Simulation summary

monoclinic Ga2SeSTe (Cc)
functional: r²SCAN
cell length a: 10.26 Å
b-axis lattice constant: 10.21 Å
unit cell dimension c: 7.218 Å
ρ_calc: 4.553 g/cc
average nearest-neighbor distance: 2.388 Å
conventional-cell β: 133.2 °

powellite (CaMoO4), +1% uniaxial deformation along [001]
functional: GGA-PBEsol
frequency of the lowest Γ-point optical mode (negative values denote imaginary frequencies): 102.1 cm-1
⟨ε_∞⟩: 4.056
directionally averaged long-wavelength refractive index: 2.014
extraordinary minus ordinary refractive index: 0.012
expt.: unstrained CaMoO4 (powellite, I41/a): size of the birefringence 0.011 (at 589 nm); unstrained CaMoO4 (powellite, tetragonal, I41/a): refractive index 1.974 (at 589 nm)

hexagonal BaNiCu (P-6m2)
functional: GGA-PBEsol
bulk modulus: 55 GPa

tetragonal TiNbAl6 (P4/mmm)
functional: GGA-PBEsol
formation energy per atom: -0.4 eV atom⁻¹

hexagonal Ba2Rh (P6_3mc)
functional: BEEF-vdW
mean density of states in a window of roughly ±0.2 eV centred on E_F: 0.702 states/eV per atom

trigonal TiMoGeC3 (P3m1), (0001)-plane biaxial strain: +0.8%
functional: HISS
energy relative to the unstrained structure: 2.150 meV atom⁻¹
average in-plane normal stress (+ tensile, − compressive): 3.509 GPa

tetragonal Ta5Pd2 (I4/mmm), (001)-plane biaxial strain: +2.4%
functional: MACE-MPA-0 (machine-learned potential)
frequency of the lowest Γ-point optical mode (negative values denote imaginary frequencies): 55.23 cm-1

rhombohedral RbYIn2F6 (R3), under 3 GPa
functional: HSE
remark: without LO-TO splitting
top zone-centre optical mode: 464 cm-1

InVO4 (I41/a)
functional: r²SCAN
ε(0): 20

tetragonal Zr2Si2TeSe (P4mm)
functional: sX-LDA
calculated E_g: 0.0 eV

monoclinic ordered Sr0.75Ca0.25Se2 (P2), +1.6% uniaxial deformation along [001]
functional: HSE
volume per atom: 29 Å³/atom

cubic Ba4Po3S (Pm-3m)
functional: r²SCAN
electron band mass: 0.38 mₑ